First-principles data

According to MACE-MPA-0 (machine-learned potential), PdRuCo₈ (P2/m, #10) has a volume of 11.8 A^3/atom. At the DFT-r2SCAN level, TiVP₂ (Imm2, #44) (under biaxial strain of +1.6% in the (010) plane) shows a net magnetization of 0.21 μB/atom.